With PBEsol+Gutzwiller, we obtain for CuNbTe2 (space group P21/m) (bands: pbesol) a m*/m_band (Gutzwiller approximation) of 1.04, a T-linear electronic heat capacity coefficient per formula unit within the Gutzwiller approximation (GA) of 3.6 mJ/(mol K²) and a single-axis root-mean-square local moment of the most magnetic atom in the Gutzwiller approximation of 1.683 Bohr magnetons.
With r²SCAN+Gutzwiller, we obtain for Ti3TaIn2C2 (titanium tantalum indium carbide) (space group No. 156) a m*/m_band (Gutzwiller approximation) of 1.05 and a single-axis root-mean-square local moment of the most magnetic atom in the Gutzwiller approximation of 1.50 Bohr magnetons.
Calculations on Sr3Ti2O6 (space group I4/mmm) (bands: pbesol) with PBEsol+Gutzwiller yield a m*/m_band (Gutzwiller approximation) of 1.05, a T-linear electronic heat capacity coefficient per formula unit within the Gutzwiller approximation (GA) of 6.0 mJ/(mol K²) and a single-axis root-mean-square local moment of the most magnetic atom in the Gutzwiller approximation of 1.26 Bohr magnetons.
Calculations on MnFeB3 (manganese iron boride) (space group No. 63) (u: 7.0) with r²SCAN+Gutzwiller with U = 7 eV yield a m*/m_band (Gutzwiller approximation) of 1.22 and a single-axis root-mean-square local moment of the most magnetic atom in the Gutzwiller approximation of 1.812 Bohr magnetons.
With PBEsol+Gutzwiller, we obtain for intermetallic Pr4FeSn8 (space group No. 25) (bands: pbesol) (remark: 4f moments left out) a m*/m_band (Gutzwiller approximation) of 1.17, a T-linear electronic heat capacity coefficient per formula unit within the Gutzwiller approximation (GA) of 29.8 mJ/(mol K²) and a single-axis root-mean-square local moment of the most magnetic atom in the Gutzwiller approximation of 1.84 Bohr magnetons.
With PBEsol+Gutzwiller, we obtain for intermetallic Co3Ru (space group No. 187) (bands: pbesol) a m*/m_band (Gutzwiller approximation) of 1.29, a T-linear electronic heat capacity coefficient per formula unit within the Gutzwiller approximation (GA) of 30.1 mJ/(mol K²) and a single-axis root-mean-square local moment of the most magnetic atom in the Gutzwiller approximation of 1.51 Bohr magnetons.